First-principles data

## CsPbF₃ (space group R3c)
HSE06 results
calculated band gap: 4.76 eV

## K₂TiTe₃ (space group Cmc2₁)
PBE results
calculated band gap: 0.53 eV

## Ta₂Co₂NiSi (space group C2/m)
r2SCAN results
calculated band gap: 0.00 eV

## Li₂NiSnO₄ (space group P2/m)
r2SCAN+U results
calculated band gap: 2.81 eV

## Cs₂SF₆ (space group P4mm)
HSE06 results
calculated band gap: 4.78 eV

## TiCl₂F (space group P4₂/mmc)
HSE06+D3 results
calculated band gap: 2.62 eV

## Rb₂MnTiCl₆ (space group Pmma)
r2SCAN+U+rVV10 results
calculated band gap: 2.11 eV

## MgBe₃H₈ (space group P-4)
HSE06 results
calculated band gap: 5.67 eV

## Ag3VSe4 (space group P-43m)
HSE06 results
calculated band gap: 1.57 eV

## Rb₃VO₄ (space group P-42₁c)
HSE06 results
calculated band gap: 5.56 eV

## Gd₃ScS₆ (space group Pmn2₁)
PBE results
calculated band gap: 0.59 eV

## TlBiPo₂ (space group R-3m)
HSE06 results
calculated band gap: 0.11 eV

## LiYS₂ (space group C2/m)
HSE06 results
calculated band gap: 2.29 eV

## RbCuO (space group I4/mmm)
HSE06 results
calculated band gap: 2.74 eV

## cristobalite-type BPO₄ (space group I-4)
an optimally tuned hybrid results
calculated band gap: 11.80 eV

## Ba2GaNbO6 (space group Fm-3m)
GW (G₀W₀@r2SCAN) results
calculated band gap: 5.10 eV

## Rb₂TlInTe₄ (space group I-42m)
HSE06 results
calculated band gap: 1.20 eV

## Co₂F₅ (space group Cm)
r2SCAN+U results
calculated band gap: 0.43 eV

## Bi₂Si₂O₇ (space group P-1)
DD-r2SCANH with spin-orbit coupling results
calculated band gap: 5.52 eV

## K₄SrU₃O₁₂ (space group Im-3m)
HSE06 results
calculated band gap: 4.00 eV

## Li₄Cu₂Se₃ (space group C2/m)
r2SCANh results
calculated band gap: 2.35 eV

## TlCr₅Te₈ (space group C2/m)
HSE06 results
calculated band gap: 0.00 eV

## Li3Y2Ni2Sb3 (space group P3m1)
HSE06 results
calculated band gap: 0.00 eV

## Na₂Sr₂(O₂)₃ (space group I2₁3)
HSE06 results
calculated band gap: 5.13 eV